{"formula": "HfNAt", "sg": "Pmmn", "xc": "vdW-DF2", "formation enthalpy [eV atom⁻¹]": -1.51}
{"formula": "IrZr6Sb2", "sg": "P-62m", "xc": "MACE-MPA-0 (machine-learned potential)", "remark": "without LO-TO splitting", "ω_max(Γ) [cm^-1]": 204}
{"formula": "BaSrLaBiO6", "sg": "Cm", "xc": "rMS-RPBEl", "remark": "doubtful: it includes the strain energy of another functional's geometry", "formation enthalpy [eV atom⁻¹]": -2.23}
{"formula": "FeScC2", "sg": "Amm2", "case": "+0.8% biaxial strain in the (001) plane", "xc": "HISS", "magnetization M [μB per atom]": 0.45}